Computed values

HSE06 hybrid DFT predicts that the (10-10) surface of NaClF2 [R-3m] (8.6 Å film) has a VBM depth below vacuum of 7.98 eV.
r2SCAN-L predicts that a Hf$_\text{Y}$ center (18-fold site) in AuBPd$_3$Y [P6/mmm, no. 191] (1 in 6) has a density of states within about 0.4 eV of the Fermi energy of 0.437 states/eV per atom.